Within DFT (r2SCAN), LaZn2Ge2 in I4/mmm, #139 (remark: metallic, and in good metals electrons carry most of the heat) is found to have a Pugh's ratio B/G of 2.93, a longitudinal sound velocity vL of 4.07 km/s, a S-wave velocity VS of 1.97 km/s, a Debye velocity of 2.22 km/s, a θ_Debye of 244 K and a theoretical minimum κL of 0.61 W/(m K). C7H8Cu2N16 in P-1, #2 was studied in r2SCAN+rVV10, where its average Bader volume of Cu equals 10.6 Å^3, its average Bader volume of C equals 10.4 Å^3, its average Bader volume of N equals 12.9 Å^3 and its average Bader volume of H equals 5.5 Å^3. Sc6Sn2CN in P4/mmm, #123 was studied in DFT (r2SCAN), where its DOS(EF) (with SOC) equals 0.54 per eV per atom. Y2Pd4InSi3 in P-4m2 was studied in DFT (r2SCAN), where its ε2^inter(0.5 eV) equals 67, its ε2^inter(0.75 eV) equals 33, its ε2^inter(1 eV) equals 24, its ε2^inter(1.25 eV) equals 17, its ε2^inter(1.5 eV) equals 13 and its ε2^inter(2 eV) equals 11. Within r2SCAN+rVV10, Tl3IBr4 in Pmmn, #59 is found to have a V/N of 41.8 Å³/atom. CaMg2Ga in Cmcm, #63 was studied in DFT (r2SCAN), where its V/N equals 24.1 Å³/atom. Within DFT (r2SCAN), V6RhAu in Pm-3 is found to have a shortest V–V distance of 2.35 angstrom, a minimum V–Rh interatomic distance of 2.67 angstrom and a minimum V–Au interatomic distance of 2.70 angstrom. Within DFT (r2SCAN), CuInHfS3 in P21/m, #11 is found to have a hole eff. mass (b direction) of 0.77 m_e, a hole effective mass along [101] of 2.1 m_e and a hole mass mh at 4 degrees from [10−1] of 17 m_e. Sc3Cu2Ga3 in Cmcm, #63 was studied in DFT (r2SCAN), where its width of the hyperbolic frequency range equals 0.00 eV and its ⟨ε2^inter⟩ (800–2500 nm) equals 42. ScFe4In in F-43m, #216 was studied in DFT (r2SCAN), where its Sc 3d electron count per atom (filled states) equals 2.0, its band center ε_3d − EF of occupied Sc states equals -1.96 eV, its Fe 3d electron count per atom (filled states) equals 6.7, its band center ε_3d − EF of occupied Fe states equals -2.50 eV, its In 5s electron count per atom (filled states) equals 1.3 and its band center ε_5s − EF of occupied In states equals -6.56 eV. Hg2PdF6 in P42/mnm was studied in DFT (r2SCAN), where its absolute local spin moment on Pd including SOC equals 1.39 μB. Cs2PuBr2Cl4 in I4/mmm, #139 was studied in r2SCAN+U, where its E_hull equals 3 meV per atom and its crystal density equals 4.20 g/cc.